PBEsol run on Al2BiLaO6 in P4/nbm finished: ρ = 7.654 g/cm3, mean nearest-neighbor separation = 2.017 Å, lattice parameter a = 5.327 Å, c lattice constant = 7.612 Å
PBEsol run on NaAs in P4/mmm finished: ρ = 4.113 g/cm3, mean nearest-neighbor separation = 2.964 Å, lattice parameter a = 2.964 Å, c lattice constant = 4.499 Å, mean As-site bond distance (CN = 12) = 3.038 Å
PBE run on tetragonal rutile tin dioxide finished: ρ = 6.632 g/cm3, mean nearest-neighbor separation = 2.089 Å, lattice parameter a = 4.828 Å, c lattice constant = 3.238 Å, mean Sn-site bond distance (CN = 6) = 2.091 Å; vs experiment: density 6.95 g/cm³ (298 K), a = 4.75, c = 3.19 Å (rutile type)
PBE run on cubic perovskite potassium cadmium fluoride finished: ρ = 3.875 g/cm3, mean nearest-neighbor separation = 2.420 Å, lattice parameter a = 4.470 Å, mean K-site bond distance (CN = 12) = 3.161 Å
rev-vdW-DF2 run on Ge2Sc2Te5 in P-3m1, ordering with P-3m1 symmetry, 0% of pairs unlike finished: ρ = 5.854 g/cm3, mean nearest-neighbor separation = 2.873 Å, lattice parameter a = 4.098 Å, c lattice constant = 34.06 Å
rev-vdW-DF2 run on Sn2VGa in R3m finished: ρ = 7.065 g/cm3, mean nearest-neighbor separation = 2.824 Å, lattice parameter a = 3.076 Å, c lattice constant = 30.81 Å, mean radius of the first coordination shell around the tin site = 3.169 Å
PBE run on Sb2TaMoO8 in I-4 finished: ρ = 6.817 g/cm3, mean nearest-neighbor separation = 1.960 Å, lattice parameter a = 5.280 Å, c lattice constant = 11.33 Å, mean Mo-site bond distance (CN = 4) = 1.856 Å
PBEsol run on potassium iodide (KI) in Pm-3m, +2.4% isotropic strain within the (110) plane finished: ρ = 3.541 g/cm3, mean nearest-neighbor separation = 3.645 Å, shortest I–X distance (X in the first shell) = 3.645 Å, longest center-to-vertex distance in the I coordination polyhedron = 3.752 Å, strain along the (110) plane normal = -2.018 %; vs experiment: unstrained KI (NaCl type, Fm-3m): density 3.12 g/cm³